| formula | space group | theory | result |
|---|---|---|---|
| SrCa2SiO | P4/mmm | DFT-r2SCAN | Si 3p electron count per atom (filled states) 4.4; Si 3p-band center vs. EF (occupied states) -1.59 eV; O 2p electron count per atom (filled states) 5.4; O 2p-band center vs. EF (occupied states) -5.09 eV |
| Ta4BC2 | Cmcm | DFT-r2SCAN | Ta 5d electron count per atom (filled states) 3.8; Ta 5d-band center vs. EF (occupied states) -3.73 eV; B 2p electron count per atom (filled states) 2.6; B 2p-band center vs. EF (occupied states) -3.59 eV; C 2p electron count per atom (filled states) 3.3; C 2p-band center vs. EF (occupied states) -5.01 eV |
| HgVSbCl6 | P312 | r2SCAN+U+rVV10 | Hg 5d electron count per atom (filled states) 10; band center ε_5d − E_VBM of occupied Hg states -3.80 eV; V 3d electron count per atom (filled states) 3.4; band center ε_3d − E_VBM of occupied V states -2.48 eV; Sb 5s electron count per atom (filled states) 2.0; band center ε_5s − E_VBM of occupied Sb states -7.75 eV |
| AgZnPO4 | P2_1 | DFT-r2SCAN | Ag 4d electron count per atom (filled states) 9.9; band center ε_4d − E_VBM of occupied Ag states -1.05 eV; Zn 3d electron count per atom (filled states) 9.9; band center ε_3d − E_VBM of occupied Zn states -4.63 eV; P 3p electron count per atom (filled states) 1.1; band center ε_3p − E_VBM of occupied P states -5.85 eV |